DFT results

Formula  System  Functional  Remark  Transition level above valence band of orthorhombic HfO2 (+1/0) [eV]  Transition level above valence band of orthorhombic HfO2 (0/-1) [eV]
H interstitial near the o-HfO2(100)/a-SiO2 interface  orthorhombic HfO2, 3.5 Å from interface 1, O CN = 1 at q = +1, Hf CN = 3 at q = -1  HISS  one site in one model; a metastable level in HSE06; the H stays a proton, with its electrons on the stack's own atoms; the same calculation in HSE06 missed its lab check  6.30  3.02